First-principles data

Crystal  Symmetry  Case  Functional  Remark  Computed band gap [eV]
BiInSeTe  #160  -  mTASK  doubtful: the gap is so narrow that the bands may be crossed or inverted  0.12
Cu<sub>6</sub>S<sub>4</sub>Se<sub>3</sub>TeV<sub>2</sub>  #8  +1% biaxial strain parallel to (001), zero out-of-plane strain  GLLB-SC  -  1.29
ZrSi3O8  Cmmm  -  HSE06 hybrid DFT  -  4.79
C<sub>2</sub>H<sub>4</sub>O<sub>2</sub>SSe  #7  -  DD-PBE0  -  6.00